{"compound": "trigonal Mg3Pd4In2", "space_group": "P-3m1", "system": "on the lattice of Mg3Pd4Al2", "method": "r2SCAN", "resistivity from phonons at 300 K (in the basal plane) [μΩ cm]": 6.036, "resistivity from phonons at 300 K (along c) [μΩ cm]": 11.07, "electron-phonon coupling constant λ": 0.301, "electrons' mean free path at 300 K [nm]": 15.75}
{"compound": "trigonal Nb6CN2", "space_group": "P312", "method": "r2SCAN", "resistivity from phonons at 300 K (in the basal plane) [μΩ cm]": 26.45, "resistivity from phonons at 300 K (along c) [μΩ cm]": 20.64, "electron-phonon coupling constant λ": 0.317, "electrons' mean free path at 300 K [nm]": 7.484}
{"compound": "trigonal Ta4VCN4", "space_group": "P3m1", "method": "r2SCAN", "resistivity from phonons at 300 K (in the basal plane) [μΩ cm]": 22.18, "electron-phonon coupling constant λ": 0.306, "electrons' mean free path at 300 K [nm]": 7.507}
{"compound": "hexagonal ZrNi2Sb", "space_group": "P63/mmc", "method": "r2SCAN", "resistivity from phonons at 300 K (in the basal plane) [μΩ cm]": 45.71, "resistivity from phonons at 300 K (along c) [μΩ cm]": 155.1, "electron-phonon coupling constant λ": 0.554, "electrons' mean free path at 300 K [nm]": 3.825}
{"compound": "trigonal Zr2Pd4ZnAl", "space_group": "P-3m1", "method": "r2SCAN", "resistivity from phonons at 300 K (in the basal plane) [μΩ cm]": 25.10, "resistivity from phonons at 300 K (along c) [μΩ cm]": 31.91, "electron-phonon coupling constant λ": 0.481, "electrons' mean free path at 300 K [nm]": 4.902}
{"compound": "hexagonal Ti6BAs2", "space_group": "P-62m", "system": "on the lattice of Ti6BP2", "method": "r2SCAN", "remark": "doubtful", "resistivity from phonons at 300 K (in the basal plane) [μΩ cm]": 83.10, "resistivity from phonons at 300 K (along c) [μΩ cm]": 14.43, "electron-phonon coupling constant λ": 0.139, "electrons' mean free path at 300 K [nm]": 10.22}
{"compound": "tetragonal VCuGa2", "space_group": "P4/mmm", "method": "r2SCAN", "resistivity from phonons at 300 K (in the basal plane) [μΩ cm]": 9.079, "resistivity from phonons at 300 K (along c) [μΩ cm]": 8.382, "electron-phonon coupling constant λ": 0.112, "electrons' mean free path at 300 K [nm]": 20.71}
{"compound": "hexagonal Ti4GaN2S", "space_group": "P-6m2", "method": "r2SCAN", "resistivity from phonons at 300 K (in the basal plane) [μΩ cm]": 25.83, "resistivity from phonons at 300 K (along c) [μΩ cm]": 79.88, "electron-phonon coupling constant λ": 0.470, "electrons' mean free path at 300 K [nm]": 4.384}
{"compound": "tetragonal PdNiGe", "space_group": "P4/nmm", "system": "+0.5% uniaxial strain along [001]", "method": "r2SCAN", "resistivity from phonons at 300 K (in the basal plane) [μΩ cm]": 11.73, "resistivity from phonons at 300 K (along c) [μΩ cm]": 12.42, "electron-phonon coupling constant λ": 0.124, "electrons' mean free path at 300 K [nm]": 25.24}
{"compound": "tetragonal IrPt", "space_group": "I41/amd", "method": "PBEsol", "resistivity from phonons at 300 K (in the basal plane) [μΩ cm]": 5.977, "resistivity from phonons at 300 K (along c) [μΩ cm]": 11.87, "electron-phonon coupling constant λ": 0.331, "electrons' mean free path at 300 K [nm]": 8.583}
{"compound": "tetragonal PdInSn", "space_group": "P42/mmc", "method": "r2SCAN", "resistivity from phonons at 300 K (in the basal plane) [μΩ cm]": 10.16, "resistivity from phonons at 300 K (along c) [μΩ cm]": 11.10, "electron-phonon coupling constant λ": 0.377, "electrons' mean free path at 300 K [nm]": 13.49}
{"compound": "RhIr2", "space_group": "I4/mmm", "method": "PBEsol", "resistivity from phonons at 300 K (in the basal plane) [μΩ cm]": 4.787, "resistivity from phonons at 300 K (along c) [μΩ cm]": 5.731, "electron-phonon coupling constant λ": 0.371, "electrons' mean free path at 300 K [nm]": 8.840}